Simulation summary

[scalar-relativistic r²SCAN] boron–nickel neutral-atom pair in isolation, lowest electronic state found, unrestricted calculation: net number of unpaired spins (1.4 Å apart) = 1
[LAK on r²SCAN geometries] amorphous oxide with a metal composition of In:Ga:Zn = 1:1:4, Zn atom (bonded to 4 O; 3.26 Å from the defect) at an O vacancy (charge +2; the missing O was bonded to 1 In, 1 Ga and 1 Zn; nearest metals Ga at 1.9 Å, In at 2.1 Å, Zn at 2.3 Å, Zn at 3.2 Å and Zn at 3.3 Å) (remark: such values missed their lab check; a learned potential made the glass; includes a lasting rearrangement of the glass; the sign means little, as η is near 1): quadrupole coupling C_Q of ⁶⁷Zn = 11.2 MHz